At the rev-vdW-DF2 level, oxygen adatom on a single layer of GaS in vacuum, with no substrate (remark: the same atoms are lower as another defect; not checked against measurements) shows a neutral defect formation energy referenced to O2 gas of -0.29 eV. At the transition-state theory on HSE06-D3(BJ)//r²SCAN+rVV10 with a CCSD(T) cluster correction level, the reaction H(g) + Cl* → HCl(g) (abstraction by a radical) at a surface Si atom on Cl-terminated Si(001)-(2×1) (2.36 nm² cell) (remark: r2SCAN+rVV10 missed its lab check on barriers) shows a common logarithm of the barrier-crossing frequency per free site, in s⁻¹, from the gas at 1 Torr and 400 °C of 2.1, a common logarithm of the barrier-crossing frequency per free site, in s⁻¹, from the gas at 1 Torr and 600 °C of 3.0, a common logarithm of the barrier-crossing frequency per free site, in s⁻¹, from the gas at 1 Torr and 800 °C of 3.6 and a common logarithm of the barrier-crossing frequency per free site, in s⁻¹, from the gas at 1 Torr and 1000 °C of 4.0. According to LAK on r²SCAN geometries, an O atom (bonded to 2 In and 1 Ga; 3.74 Å from the defect) at an O vacancy holding one H (charge +1; as H on metal; the missing O was bonded to 3 In and 1 Zn; nearest metals In at 2.1 Å, In at 2.3 Å, Zn at 2.4 Å, In at 2.7 Å and Zn at 3.1 Å) in amorphous multicomponent oxide with In, Ga and Zn cations in a mole ratio of 4:2:3 (remark: such values missed their lab check; a learned potential made the glass) has a ¹⁷O QCC (C_Q) of 4.74 MHz. At the B2GP-PLYP-D3(BJ)//ωB97X-D3(BJ) level, gaseous guan (name: the neutral radical of the N,N'-diisopropyl-2-dimethylamidoguanidinato ligand) (remark: not checked against measurements) shows an IE_v of 8.17 eV, an adiabatic ionisation energy to the rearranged cation of 5.27 eV, an EA (vertical) of 1.86 eV and an anion VDE of 2.29 eV. According to LAK on r²SCAN geometries, an In atom (bonded to 5 O at 2.01 to 2.22 Å) in amorphous multicomponent oxide with In, Ga and Zn cations in a mole ratio of 3:1:2 (defect-free, quenched sample 2) (remark: such values missed their lab check, which had only other elements; a learned potential made the glass) has a C_Q (e²qQ/h) of ¹¹⁵In of -259 MHz. At the HSE06 hybrid DFT level, a C dangling bond (backed by three Si, a C adatom over a second-layer C) near the interface of nitrided SiO2 on the polar faces of 4H-SiC (0.4 Å into the amorphous SiO2 from interface 1, the Si face, (0001), of 4H-SiC against nitrided SiO2) (remark: one site in one model; this method missed its lab check) shows an A_iso(C-13) at the site of maximum spin density, q = 0 of 211.3 MHz. According to RPBE on rescaled r²SCAN geometries, a freestanding 0.35 nm (001) film of dinickel silicide (Ni2Si) (Pnma) (6 atomic layers, both faces Ni-terminated and cut 0.64 Å above the next Si layer) (remark: not checked against measurements) has a per-atom excess energy E_exc vs. bulk (0 K) of 0.691 eV atom⁻¹ and an effective surface energy γ_eff at 0 K (excess energy per nominal area) of 1.75 J/m². According to HSE06 hybrid DFT, interstitial F in monoclinic HfO2 (P21/c) (net spin 1 μB at charge 0 and 0 μB at charge -1, in a metastable form at charge -1) has a mass-weighted structural difference ΔQ = (Σ m_i ΔR_i²)^½ between charge states 0 and -1 of 4.14 amu^½ Å and a ΔR_max between charge states 0 and -1 of 0.33 angstrom. According to RPBE, the C interstitial in Pd2Al3 (P-3m1) (remark: not checked against measurements) has a ΔE_f relative to the most stable C site (Pd-rich limit set by E_f = 0 for a native defect) of 0.00 eV, a ΔE_f relative to the most stable C site (Al-rich limit set by E_f = 0 for a native defect) of 0.84 eV and a formation energy relative to the most stable C site, at the midpoint of the chemical potential range of 0.40 eV. At the r2SCAN meta-GGA level, chlorine trapped by the nickel vacancy in trinickel aluminide (Ni3Al) (Pm-3m) (Cl next to 4 Ni and 4 Al) (remark: run without spin, though r2SCAN would give the crystal moments; rough, from a coarse k-mesh) shows an Ω_rel of 8.5 Å³. At the HSE06 hybrid DFT level, P21/c monoclinic ZrO2 with cation-site Ta (3.12%) and anion-site N (1.56%) (stress-free, one quasi-random Zr31TaO63N cell) (remark: not checked against measurements) shows a theoretical band gap E_g (counting any defect levels) of 4.9 eV. At the HSE06 on r²SCAN geometries level, an O atom (bonded to 2 Ga and 1 Zn; 3.68 Å from the defect) at interstitial H (charge -1; as H on metal; nearest metals Ga at 1.6 Å, In at 2.5 Å, Zn at 3.3 Å, Zn at 3.3 Å and In at 3.3 Å) in amorphous multicomponent oxide with In, Ga and Zn cations in a mole ratio of 2:2:1 (remark: such values missed their lab check; a learned potential made the glass; usually not the lowest form at this charge) shows a ¹⁷O QCC (C_Q) of 5.39 MHz. According to HSE06 band edges on the r²SCAN+rVV10 line-up, a shorted capacitor of tetragonal (P4mm) KNbO3 (001) between Ru-ended RuAl(001) electrodes (17 cation planes thick, ending in KO, CsCl-type RuAl strained to fit the film, abrupt single-domain model) (remark: this method missed its lab check; the electrode is strained by up to 5.8%; sensitive to the k-mesh; carriers spilled into the film in r2SCAN+rVV10, so barriers and fields reflect a pinned band edge, not the interface) has an n-type Schottky barrier with polarisation pointing away from the interface of 0.32 eV, a conduction-band offset from the electrode Fermi level (P toward the interface) of -0.11 eV, a hole barrier Φ_h at the interface with negative bound polarization charge of 2.59 eV and an E_F − E_V at the interface that the polarisation points towards of 3.02 eV. According to DLPNO-CCSD(T)/CBS//B3LYP-D4 plus ωB97M-V/SMD solvation, the aqueous cleavage of the Si-Si bond of SiH3-SiH3 (a cluster model of silicon) by water (helped by F⁻) (3 further explicit waters, etchant at 1 mol/L, direct path with no adduct) (remark: this method missed its lab check; the change with temperature is unreliable; rough, as its top isn't a saddle) has a log10(k_Eyring/s⁻¹) per bond at 80 °C with 1 mol/L etchant of -4.4. According to scalar-relativistic r²SCAN, the neon–titanium neutral-atom pair in isolation (lowest electronic state found, spin-unrestricted) has a number of unpaired electrons (n_α − n_β) at r = 2 Å of 4, a number of unpaired electrons (n_α − n_β) at r = 2.2 Å of 4, a number of unpaired electrons (n_α − n_β) at r = 2.4 Å of 4, a number of unpaired electrons (n_α − n_β) at r = 2.6 Å of 4 and a number of unpaired electrons (n_α − n_β) at r = 2.8 Å of 4. At the CCSD(T)//ωB97X-D3(BJ) level, the gas-phase dissociative electron attachment e⁻ + PtMe3(OH) → PtMe3 + OH⁻ (remark: not checked against measurements) shows a 0 K thermochemical threshold energy of 1.42 eV. According to r²SCAN+rVV10, m-phase Hf0.5Zr0.5O2 (P21/c), uncompensated V_O site fraction 3.12% (stress-free, one quasi-random Hf16Zr16O62 cell) has an effective coordination number of hafnium of 6.8, an average bond length l_av of Hf of 2.128 angstrom, an effective coordination number of zirconium of 6.3, an average bond length l_av of Zr of 2.138 angstrom, an effective coordination number of oxygen of 3.4 and an average bond length l_av of O of 2.133 angstrom. According to RPBE on r²SCAN+rVV10 geometries, single Cu atom on freestanding 1H-MoSe2 monolayer with an Se divacancy formed by removing the top and bottom Se atoms of one column (remark: the same calculation in r2SCAN+rVV10 missed its lab check) has an E_sheet + E_free atom − E_sheet+atom at the most stable site of 2.06 eV, an E_TS − E_free atom for penetration through the sheet of 0.30 eV, an energy of the most strongly bound site measured from the adatom state on the pristine sheet of -1.39 eV and an energy relative to an adatom on the pristine sheet at the transition state for passing through of 0.98 eV. At the a mean-field microkinetic model on RPBE//rev-vdW-DF2 (worse than guessing on published processes) level, NbSi2 thermal ALD (substrate: Si-terminated NbSi2(10-12), first pulse: Nb(N(CH3)2)5, second pulse: SiH3N(CH3)2) (doses: 10 Pa for 2 s then 100 Pa for 10 s, with 5 s purges) (remark: this model missed its lab check; growth from the precursor alone may be false; the model has no sink for the precursor's carbon, so any that stays limits growth; saturation is unsure, as dense layers rebuild the surface; no growth of NbSi2; that may be false, as this functional puts deposition too far uphill) shows a net growth per cycle (GPC) of Nb at 400 °C of 0.00 atoms/nm² and a net growth per cycle (GPC) of Si at 400 °C of 0.00 atoms/nm². According to transition-state theory on r²SCAN+rVV10, one Ar atom in amorphous SiO2 with one OH group to six Si (modelled as Si36O75H6) (at one cell's bottleneck, centred 0.73 Å from the nearest atom of the undisturbed glass, closest contact Ar to H 2.52 Å) (remark: not checked against measurements; the glass is a bond-switching model; uncertain by an order of magnitude or more; a real film may be far more permeable) has a log10 P at 25 °C for that cell (dilute-gas permeability P in mol/(m·s·Pa)) of -29.3, a log10 P at 200 °C for that cell (dilute-gas permeability P in mol/(m·s·Pa)) of -23.6 and a log10 P at 400 °C for that cell (dilute-gas permeability P in mol/(m·s·Pa)) of -20.6. According to ωB97M-V//ωB97X-D3(BJ), gaseous MoMe2 (name: dimethylmolybdenum) has a weight of Mo-centered 4d orbitals in the vertical-ionization hole orbital of 50 %, a weight of Mo-centered 5s orbitals in the vertical-ionization hole orbital of 36 %, a weight of C-centered 2p orbitals in the vertical-ionization hole orbital of 9 % and a root-mean-square radius of the orbital emptied on vertical ionisation of 1.6 angstrom. At the B2GP-PLYP-D3(BJ)//ωB97X-D3(BJ) level, the gas-phase dissociative ionization e⁻ + GaMe(SH) → Ga(SH) + CH3⁺ + 2 e⁻ (remark: not checked against measurements) shows a 0 K thermochemical threshold energy of 10.90 eV. At the ωB97M-V//r²SCAN+rVV10 level, the reaction Co* + 2 Cl* + PEt3(g) → Co vacancy + CoCl2(PEt3)(g) at a top Co atom (originally bonded to 5 Cl) on (10-14) CoCl2 (1.49 nm² cell) (remark: not checked against measurements; another spin state is close in energy) shows a ΔE_rxn per atom removed (overall reaction) of 1.67 eV. According to rev-vdW-DF2, an ordered monolayer of the carboxylic acid C12H24O2 (R-COOH → RCOO* + H*, R = undecyl, H* on a surface anion) on clean monoclinic WO3(001) (remark: this kind of calculation missed its lab check; at one density or more, protons moved, so the layer isn't quite the equation's product) has a more stable of the coverages 1.84 and 3.69 by energy per molecule of 3.69 molecules/nm².